Computed values

At the PBEsol level, Co$_5$Te$_8$ in C2/m shows a volume of 20.3 Å³ per atom.